{"formula": "a-In-Ga-O (cation ratio In:Ga = 3:1)", "case": "In atom (bonded to 5 O; 2.98 Å from the defect) at an O vacancy holding one H (charge -1; as H on metal; the missing O was bonded to 3 In and 1 Ga; nearest metals Ga at 1.3 Å, In at 1.7 Å, In at 2.6 Å, In at 2.6 Å and In at 3.7 Å)", "xc": "HSE06 on r²SCAN geometries", "remark": "such values missed their lab check, which had only other elements; a learned potential made the glass; metals trap two of the electrons, and in HSE06 such forms are almost never as stable as charge +1", "nuclear quadrupole interaction constant C_Q(¹¹⁵In) [MHz]": 392}
{"formula": "isolated slab with 6 metal-atom layers built from bulk ferroelectric Pca21 ZrO2 in the (001) orientation", "case": "polar axis c, in-plane lattice relaxed, with areas as cut, with 1 × (OH⁻ added on the positive face and H⁺ added on the negative face) per 27 Å² cell", "xc": "LDA on r²SCAN+rVV10 geometries", "remark": "not checked against measurements", "E_surf (mean of both faces, relative to the crystal and free H2O at 0 K) [J/m^2]": 1.21, "E_form from bulk monoclinic P21/c and free molecular H2O at 0 K [meV per cation]": 375.2, "energy of the parent bulk crystal relative to the bulk monoclinic (P21/c) phase [meV per cation]": 40.1}
{"formula": "the gas-phase dissociative ionization e⁻ + BMe2Et → BMeEt + CH3⁺ + 2 e⁻", "xc": "r²SCAN-D4//ωB97X-D3(BJ)", "remark": "not checked against measurements", "thermodynamic energy threshold E_thr at 0 K [eV]": 14.22}
{"formula": "pristine molybdenum (110) substrate", "case": "C atom (bonded to H, 2 C and Hf; C-C 1.41 to 1.42 Å, C-Hf 2.53 Å; one of 5 alike) of intact adsorbed HfCp2Me2, adsorption density 0.89 nm⁻²", "xc": "r²SCAN ΔSCF on r²SCAN+rVV10 geometries", "remark": "its lab check passed, but had no case like this; partly dissociated, with a bond stretched by over 18%; at best metastable, as a reacted form is lower", "C 1s core-level binding energy (CLBE, Fermi-level reference, aligned to one measured peak) [eV]": 284.98}
{"formula": "H_i defect in amorphous In-Ga-Zn oxide, cation ratio In:Ga:Zn = 2:3:1", "case": "simulation cell of 174 atoms, sample ID 4, Fermi level at the conduction band bottom, energies vs. ½H2", "xc": "HSE", "remark": "a learned potential made the glass; not checked against measurements", "E_form (q = +1, most stable site) [eV]": -1.07, "defect formation energy at the lowest-energy site (q = -1, only the hydride counted for q = -1) [eV]": 0.71}
{"formula": "the second transition state in the aqueous cleavage of the Si-O bond of Si(C2H5)(OH)2-OSiH3 (a cluster model of a low-k film or a silane's monolayer) by HF2⁻", "case": "3 further explicit waters, etchant at 1 mol/L, associative path; at this point: Si-O breaks and H transfer", "xc": "ωB97M-V/SMD//B3LYP-D4", "bond order (Wiberg) of the Si–O linkage to the departing fragment": 0.22, "partial charge on the central Si from IAO population analysis [e]": 1.83, "IAO atomic charge on the departing O atom [e]": -0.91}
{"formula": "MgF2(110) surface", "case": "reaction Mg* + 2 F* + CH3OH(g) → Mg vacancy + MgF(OCH3)(g) + HF(g) at a top Mg atom (originally bonded to 5 F), 1.58 nm² supercell", "xc": "ωB97M-V//r²SCAN+rVV10", "remark": "r2SCAN+rVV10 missed its lab check on which materials etch", "overall reaction energy per removed atom [eV]": 6.61}
{"formula": "cubic strontium titanate", "case": "As interstitial defect (As_i), growth conditions chosen to minimise the dopant's formation energy, As chemical potential 0 eV referenced to the element", "xc": "r²SCAN with HSE06 band edges", "remark": "a lower state may be missing; an unsure finite-size correction; not checked against measurements", "E_f(q = +5, EF = E_VBM) [eV]": -4.92}
{"formula": "transition state of the gas-phase reaction Ru(tmm)(CO)2 + SiH3NHSiH3 → RuH(N(SiH3)2)(tmm)(CO)2", "case": "triplet path; second reactant: a molecular model of an imide bridge; surface modeled: silicon nitride; tmm: trimethylenemethane", "xc": "ωB97X-D3(BJ)", "distance between the H and N atoms of the bond being broken [Å]": 1.57, "Mayer bond order of the breaking H–N bond": 0.29, "length of the forming Ru–H bond [Å]": 1.65, "Mayer bond index for the forming Ru-H bond": 0.58, "length of the forming Ru–N bond [Å]": 2.12, "Mayer bond index for the forming Ru-N bond": 0.47}
{"formula": "OsAl", "sg": "Pm-3m, no. 221", "case": "interstitial H (H_i) diffusion, H2 pressure of 1 bar, dilute-solution approximation, neglecting tunneling and compound formation", "xc": "r²SCAN+rVV10 + harmonic transition-state theory on rescaled r²SCAN geometries and vibrations", "remark": "not checked against measurements", "log10 P (permeability in atoms/m/s, T = 100 °C)": 8.4, "log10 P (permeability in atoms/m/s, T = 400 °C)": 13.3, "log10 P (permeability in atoms/m/s, T = 800 °C)": 15.6}
{"formula": "HfZrO4", "sg": "Cmmm", "case": "Au on Zr's site", "xc": "HSE", "remark": "a further charge may be stable", "highest stable charge state [e]": 1, "minimum stable charge q_min [e]": -3}
{"formula": "otherwise clean Si(001)-(2×1) surface", "case": "reaction SiH2* → SiH* + H* (decomposition of an adsorbed fragment; the group's H moves to a surface Si atom that is two bonds from its site) bridging the two atoms of one dimer (Ge and Ge), 2.36 nm² supercell", "xc": "transition-state theory on RPBE//r²SCAN+rVV10", "remark": "r2SCAN+rVV10 missed its lab check on barriers; the path was followed in a higher electronic state", "log10 of the rate constant in s⁻¹ at 400 °C": 6.5, "log10 of the rate constant in s⁻¹ at 600 °C": 8.0, "log10 of the rate constant in s⁻¹ at 800 °C": 8.9, "log10 of the rate constant in s⁻¹ at 1000 °C": 9.5}